Simulation summary

Sr2SnO4 (Cmce) by TASK → theoretical offset of the lowest direct gap above the band gap from the TASK meta-GGA 0.08 eV
CuAl3Sb2Se2 (P-4m2) by TASK → theoretical offset of the lowest direct gap above the band gap from the TASK meta-GGA 0.00 eV
ordered Mg0.75Cd0.25Te (#115) by TASK → theoretical offset of the lowest direct gap above the band gap from the TASK meta-GGA 0.00 eV
Sr2La2O5 (#64) by TASK → theoretical offset of the lowest direct gap above the band gap from the TASK meta-GGA 0.00 eV
defect chalcopyrite CdIn2Te4 (#82) by TASK → theoretical offset of the lowest direct gap above the band gap from the TASK meta-GGA 0.00 eV
ordered Mg0.75Zn0.25Se (#215) by TASK → theoretical offset of the lowest direct gap above the band gap from the TASK meta-GGA 0.00 eV
BaSrMgSb2 (Cmc21) by TASK → theoretical offset of the lowest direct gap above the band gap from the TASK meta-GGA 0.17 eV
Sr4GeN4 (#14) by TASK → theoretical offset of the lowest direct gap above the band gap from the TASK meta-GGA 0.07 eV